First-principles data

1. amorphous SiO2 with a surface OH density of 4.1 nm⁻², etch step (*O)3SiF + CF4(g) → (*O)2SiF2 + *OCF3 (CF4 breaking the Si-O back bond), site: Si, initial bonds: F 1.58 Å, O 1.60 Å, O 1.61 Å, O 1.63 Å, bond broken: 1.63 Å, cell area: 1.45 nm²: r2SCAN+rVV10 (remark: this method missed its lab check on barriers; one patch of a glass that a learned potential made; one site of one small amorphous model; the reference surface relaxed to a lower form; the surface is metastable, as it has a lower form) E_a (from the adsorbed state) 3.00 eV, TS energy relative to isolated reactants 2.64 eV, energy barrier for the reverse reaction 4.13 eV, overall E_a (max. rise from any state to a later state) 3.00 eV
2. β-Si3N4(10-10) (NH2: 4.5 nm⁻², NH: 4.5 nm⁻²), etch step (*N)3Si(OH) + H2O(g) + H2O(g) → (*N)2Si(OH)2 + *NH + H2O(g) (H2O breaking the Si-N back bond, with a second H2O as the proton's relay), 1.32 nm² surface cell: r2SCAN+rVV10 (remark: this method missed its lab check on barriers) E_a (from the adsorbed state) 2.62 eV, TS energy relative to isolated reactants 1.31 eV, activation energy of the reverse reaction starting from the adsorbed products 1.46 eV
3. hydroxylated α-Al2O3(0001) slab carrying 15.3 bridging OH groups per square nanometre, reaction O-H* + Al2Cl6 → O-Al2Cl5* + HCl (first ligand exchange), 1.37 nm² supercell: r2SCAN+rVV10 (remark: this method missed its lab check on barriers; a barrierless path may exist; a higher saddle may lie on the way) activation energy E_a measured from the adsorbed state 1.19 eV, TS energy relative to isolated reactants -2.13 eV
4. bare silicon (001) wafer surface, 2×1 reconstructed, reaction SiH2Br2(g) → SiH2Br* + Br* (dissociative adsorption; the two halves go to the two atoms of one dimer) at whichever two nearby dimer atoms give the lowest path (bare Si and bare Si), 2.36 nm² surface cell: rev-vdW-DF2//r2SCAN+rVV10 (remark: r2SCAN+rVV10 missed its lab check on barriers) E_a from the adsorbed state 0.13 eV, energetic span of the reaction path (largest rise from any state to a later one) 0.13 eV
5. H/Ge(001)-(2×1), reaction CH3(g) + H* → CH4(g) (abstraction by a radical) at a surface Ge atom, 2.56 nm² surface cell: RPBE//r2SCAN+rVV10 (remark: r2SCAN+rVV10 missed its lab check on barriers) E_a from the adsorbed state -0.10 eV, E_TS relative to separated reactants 0.05 eV, reverse reaction barrier relative to the adsorbed product state 1.67 eV, overall activation energy, largest rise from any state to a later one, with desorption included 0.15 eV
6. monoclinic HfO2(-111) bearing 2.3 terminal OH and 2.3 bridging OH per nm² (hydroxylated), reaction O-H* + SnCl4 → O-SnCl3* + HCl (first ligand exchange), 1.31 nm² supercell: r2SCAN+rVV10 (remark: this method missed its lab check on barriers; a lower path may exist) activation energy E_a measured from the adsorbed state 1.22 eV, TS energy relative to isolated reactants -0.95 eV, barrier for the reverse step from an intermediate 1.40 eV, overall activation energy (maximum energy increase from any state to any later state, including desorption) 1.46 eV
7. bare AlN(10-10), reaction Mg(C5H5)2(g) → MgC5H5* + C5H5* (dissociative adsorption; MgC5H5 goes to the Al atom and C5H5 to the N atom) at two top atoms that face each other across a trough (bare Al and bare N), 1.23 nm² surface cell: rev-vdW-DF2//r2SCAN+rVV10 (remark: r2SCAN+rVV10 missed its lab check on barriers; a higher saddle may lie on the way; a lower path may exist; crowded by its periodic images; the saddle covers only part of the step) E_a from the adsorbed state 3.49 eV, E_TS relative to separated reactants 0.26 eV
8. amorphous GeSe, reaction Ge-Ge + H2S → Ge-SH + H-Ge of one molecule with one Ge-Ge bond, mean over 3 typical bonds: r2SCAN+rVV10 (remark: barely checked against measurements; a learned potential made the glass; probably about 0.2 eV too low, to judge by coupled cluster on molecules; many such bonds gave no path; at some sites the attacked bond doesn't fully break; at some sites it includes the molecule's move from another atom, where it may react more easily) activation energy relative to the molecule's lowest-energy state next to the bond 0.71 eV